A Ga atom (neighbours O at 1.80, 1.81 and 1.93 Å; H at 1.65 Å; nearest metal Ga at 3.01 Å; 1.65 Å from the defect) at an O vacancy holding one H (charge +1; as H on metal; the missing O was bonded to 1 In, 2 Ga and 1 Zn; nearest metals Ga at 1.8 Å, Zn at 2.2 Å, In at 2.4 Å, Ga at 3.1 Å and Zn at 3.5 Å) in amorphous multicomponent oxide with In, Ga and Zn cations in a mole ratio of 2:3:1 was studied in r²SCAN ΔSCF (remark: not checked against measurements; a learned potential made the glass; includes a lasting rearrangement of the glass; without the cell's charged background, about 0.2 eV higher per unit of positive charge), where its XPS chemical shift ΔEb of the Ga 2p level relative to its mean in the defect-free film equals 0.07 eV.
Within rev-vdW-DF2, SiCl₄ adsorbed on the CH₃-precovered Si-terminated TaSi₂(10-12) surface (6.5 CH₃/nm²) (simulation cell of 1.53 nm² in the surface plane) (remark: the surface itself rearranges) is found to have a largest Cl-Si bond length inside the adsorbate of 2.04 Å.
crystalline BP (F-43m) containing 3.12 Si_P impurities per hundred P sites (1.3×10²¹ cm⁻³) (non-SOC calculation, ordered array of neutral impurities, host at its undoped r2SCAN lattice constants) was studied in r2SCAN meta-GGA (remark: not checked against measurements), where its Fermi energy below the valence band edge for jellium doping of the pure host to the same hole density equals 0.357 eV.
Ta replacing Nb (Ta_Nb) in niobium disilicide (NbSi₂) (P6₂22) (element-rich limits at μi = μi(pure element) or where a vacancy formation energy reaches zero, other compounds neglected) was studied in PBEsol on r²SCAN geometries (remark: not checked against measurements), where its solution energy of Ta under Nb-rich conditions, relative to bulk Ta equals 0.22 eV and its solution energy of Ta under Si-rich conditions, relative to bulk Ta equals -1.76 eV.